{"compound": "low-cristobalite SiO2(101) with 4.9 single silanol groups per square nanometre", "system": "reaction O-SbCl2* + H2O + H2O → O-SbCl(OH)* + HCl + H2O (co-reactant's ligand exchange; following O-H* + SbCl3 → O-SbCl2* + HCl; the grafted Sb is bonded to one O of the surface), 1.63 nm² surface cell", "method": "transition-state theory on rev-vdW-DF2//r²SCAN+rVV10", "remark": "r2SCAN+rVV10 missed its lab check on barriers; the products lie above the transition state; the saddle may be that of another motion", "log10(k/s⁻¹) from the adsorbed state at 100 °C": 4.2, "log10(k/s⁻¹) from the adsorbed state at 200 °C": 5.7, "log10(k/s⁻¹) from the adsorbed state at 300 °C": 6.7, "log10(k/s⁻¹) from the adsorbed state at 400 °C": 7.4}
{"compound": "otherwise adsorbate-free Si(001)-(2×1) capped by one monolayer of Ge", "system": "reaction AsH2* → AsH* + H* (decomposition of an adsorbed fragment; the group's H moves to a surface Ge atom that is two bonds from its site, and its As atom bonds to a surface Ge atom that is two bonds from its site) at the two atoms of one dimer (Ge-AsH2 and Ge-H), 2.36 nm² surface cell", "method": "transition-state theory on HSE06-D3(BJ)//r²SCAN+rVV10", "remark": "r2SCAN+rVV10 missed its lab check on barriers; a bare dimer is flat rather than buckled in some state; a spin crossing wasn't calculated; a state with two lone dangling bonds may have a lower, spin-polarized form; its electronic state is in doubt", "common logarithm of the reaction rate constant over the barrier (s⁻¹) at T = 400 °C": 5.9, "common logarithm of the reaction rate constant over the barrier (s⁻¹) at T = 600 °C": 7.5, "common logarithm of the reaction rate constant over the barrier (s⁻¹) at T = 800 °C": 8.5, "common logarithm of the reaction rate constant over the barrier (s⁻¹) at T = 1000 °C": 9.2}
{"compound": "β-Si3N4(0001) with 6.0 surface NH2 and 6.0 surface NH species per square nanometre", "system": "reaction N-H* + FeCp2 → N-Fe(C5H5)* + CpH (first ligand exchange), 1.50 nm² surface cell", "method": "transition-state theory on rev-vdW-DF2//r²SCAN+rVV10", "remark": "r2SCAN+rVV10 missed its lab check on barriers; a spin crossing wasn't calculated; its electronic state is in doubt", "log10(k/s⁻¹) from the adsorbed state at 100 °C": -27.7, "log10(k/s⁻¹) from the adsorbed state at 200 °C": -18.9, "log10(k/s⁻¹) from the adsorbed state at 300 °C": -13.2, "log10(k/s⁻¹) from the adsorbed state at 400 °C": -9.2}
{"compound": "Si(111), with one H on each top Si atom", "system": "etch step (*Si)2SiI2 → the surface without it + SiI2(g) (SiI2 leaving; once the site has reacted with 1 HI), 1.15 nm² cell", "method": "transition-state theory on r²SCAN+rVV10", "remark": "this method missed its lab check on barriers; the products lie above the transition state; the saddle may be that of another motion", "decadic logarithm of the rate coefficient in s⁻¹ for passage over the barrier at 25 °C": -26.3, "decadic logarithm of the rate coefficient in s⁻¹ for passage over the barrier at 250 °C": -9.0, "decadic logarithm of the rate coefficient in s⁻¹ for passage over the barrier at 600 °C": 0.2}